Computed values

TASK on r2SCAN geometries gives β-Ga2O3 (C2/m) with Mn on 8.33% of the Ga sites (3.2×10²¹ cm⁻³) (periodic array of neutral dopants, site beside 6 O, at the undoped r2SCAN lattice, site symmetry m, no spin-orbit coupling) (remark: not checked against measurements; another form is close in energy, and other methods may prefer it) a computed lowest majority-spin in-gap impurity band centre, E − E_VBM of 1.68 eV, a computed minimum energy of the lowest spin-majority impurity band in the band gap, measured from the valence band maximum of 1.50 eV, a computed upper band edge of the lowest majority-channel dopant band within the bandgap, referenced to the VBM of 1.87 eV, a filling fraction of the lowest in-gap impurity band in the majority spin channel of 100 %, a localisation on the Mn atom of the lowest majority-spin in-gap impurity band of 56 % and a fraction on the neighbours of Mn of the lowest majority-spin impurity band in the gap of 37 %.